cubic B1 Rh6 Ti2(111) (Fm-3m, cubic), 4.5 Å thick film / HSE06 / density of states within about 0.2 eV of the Fermi level: 0.739 states/eV per atom
tetragonal K1 Na1 Nb1 O5 Sm1 (P4/nmm, tetragonal), neutral Na_{K} defect, 36-atom cell, μi = μi(pure element) / r2SCAN (remark: doubtful: the cells may be in different spin or electronic states, so their differences needn't come from the stated change) / formation energy: 0.3 eV
orthorhombic Mo2 Si3 Ti3 (Amm2, orthorhombic), neutral V_{Si} defect (site 3 of 4), 32 atoms per supercell / HISS / density of states within about 0.4 eV of the Fermi level: 0.479 states/eV per atom
tetragonal Co1 Mn1 Ni10 Pd2 Pt2 (I4/mmm, tetragonal) / OFR2 / density of states within about 0.4 eV of the Fermi level: 1.168 states/eV per atom / spin polarisation near the Fermi level: -47.84 % / largest spin moment on one atom: 3.528 μB
cubic Al1 Co1 Mn1 Ta1 (F-43m, cubic) / r2SCAN / shear modulus (Hill average): 145.7 GPa / Young's modulus (Hill average): 360.4 GPa / elastic constant C11: 418.5 GPa / elastic constant C12: 133.1 GPa / elastic constant C44: 147.8 GPa / Poisson's ratio (Hill average): 0.237
cubic C1 Ga2 Nb3(001) (P4_132, cubic), 5.3 Å thick film / r2SCAN / surface energy: 2.5 J/m²
Ni1 O2, two-dimensional crystal / HISS / electron affinity: 6.7 eV
trigonal C1 Nb1 Sn1 Ti1 (P-3m1, trigonal), neutral V_{Nb} defect, 32-atom cell, μi = μi(pure element) / r2SCAN / formation energy: 2.6 eV
monoclinic In4 K8 O15 P1 Sc4 (Cm, monoclinic) / HSE06 / calculated widest gap near the Fermi level: 1.793 eV / calculated gap between filled and empty levels: 1.412 eV / largest spin moment on one atom: 0.506 μB
NaLi4NBr2 (R-3m), (11-20) surface, 7.6 Å film / HSE06 / calculated band gap: 2.2 eV
orthorhombic In3 Ni5 Rh1 Sn3 (Pmm2, orthorhombic) / PBEsol / density of states within about 0.4 eV of the Fermi level: 0.501 states/eV per atom
cubic Ba2 Cd1 O6 Te1(110) (Fm-3m, cubic), 8.8 Å thick film / HSE06 / mean distance to the nearest neighbour: 2.116 Å / distance between the film's outermost nuclei: 8.330 Å / shortest distance between two atoms: 1.853 Å
orthorhombic Mo2 Nb2 Si10 Ta1(001) (Fmmm, orthorhombic), 11.4 Å thick film / optB88-vdW / work function: 4.1 eV
LiInSi2O6 (C2/c), (001) surface, 5.1 Å film / r2SCAN / mean distance to the nearest neighbour: 1.682 Å / distance between the film's outermost nuclei: 5.221 Å / shortest distance between two atoms: 1.574 Å
tetragonal Bi2 Cl1 Eu1 O4 (P4/mmm, tetragonal), Br_{Cl} defect, 1 out of 4 / PBEsol / density of states within about 0.4 eV of the Fermi level: 0.653 states/eV per atom / spin polarisation near the Fermi level: 99.90 % / net spin moment of the cell: 24 μB / largest spin moment on one atom: 6.064 μB
Y2Pt4InAl, (10-10) film, about 8 Å thick, with Ni for the outermost Pt / HSE06 / work function: 3.5 eV
rhombohedral Ga1 Pd1 Sr1 Zn1 (R3m, rhombohedral), neutral V_{Sr} defect, 32 atoms per supercell / r2SCAN / density of states within about 0.4 eV of the Fermi level: 0.439 states/eV per atom
tetragonal Si6 V1 W2(110) (I4/mmm, tetragonal), 9.0 Å thick film / r2SCAN / mean distance to the nearest neighbour: 2.516 Å / distance between the film's outermost nuclei: 6.944 Å / shortest distance between two atoms: 2.462 Å
Ru2CuAl3 (Cmmm), (010) surface, 18.7 Å film / r2SCAN / mean distance to the nearest neighbour: 2.528 Å / distance between the film's outermost nuclei: 17.00 Å / shortest distance between two atoms: 2.451 Å
rhombohedral Hf1 N4 Sc4 (R-3m, rhombohedral) / MACE-MPA-0 (machine-learned potential) / shear modulus (Hill average): 105.0 GPa / Young's modulus (Hill average): 260.8 GPa / elastic constant C11: 356.2 GPa / elastic constant C12: 88.98 GPa / elastic constant C13: 73.11 GPa / elastic constant C33: 333.4 GPa
trigonal Ga1 Ru3 Ti2 (P-3m1, trigonal) / HSE06 / density of states within about 0.4 eV of the Fermi level: 0.409 states/eV per atom
orthorhombic Cl3 F1 K2 V1 (Immm, orthorhombic), S_{Cl} defect (next to 1 V), 1 out of 15 / r2SCAN+D3(BJ)-ATM (remark: not the ground state; doubtful: it includes the strain energy of another functional's geometry) / substitution energy: 1.6 eV
triclinic Ga3 La1 Mg9 (P-1, triclinic), Ag_{Mg} defect (12-fold site), 1 out of 18 / r2SCAN+SOC / density of states within about 0.4 eV of the Fermi level: 0.357 states/eV per atom
monoclinic Ba1 Cr1 Cu1 Te3(010) (P2_1/m, monoclinic), 6.3 Å thick film / r2SCAN / largest spin moment on one atom: 3.595 μB
monoclinic Al1 Ba2 Te4 (P2_1/m, monoclinic), neutral V_{Ba} defect (9-fold site), 28-atom cell, μi = μi(pure element) / rMS-RPBEl (remark: doubtful: it includes the strain energy of another functional's geometry) / formation energy: 5.0 eV
CdHgZn2Te4 (Amm2), In substituting for Hg, 1 in 4 / TASK / calculated widest gap near the Fermi level: 1.084 eV / calculated gap between filled and empty levels: 0.000 eV
triclinic Ag3 Bi8 Cd1 S15 (P1, triclinic), intermediate pair / HSE06 / calculated widest gap near the Fermi level: 1.173 eV / calculated gap between filled and empty levels: 0.000 eV
cubic C1 Y2(001) (Fd-3m, cubic), 7.7 Å thick film / MS0 / density of states within about 0.2 eV of the Fermi level: 0.458 states/eV per atom
YScTe3 (P21/m) / optPBE-vdW / calculated band gap: 0.5 eV
Sr2ZnSi2O7 (P-421m) / r2SCAN+D3(BJ)-ATM / calculated widest gap near the Fermi level: 4.633 eV / calculated gap between filled and empty levels: 4.633 eV
B2 KF(110), 11.2 Å thick film / WC / surface energy: 0.4 J/m²
CdAl4As4Se (R3m), Ge substituting for As (site 1 of 4), 1 in 16 / LDA (remark: doubtful: it includes the strain energy of another functional's geometry) / substitution energy: 1.8 eV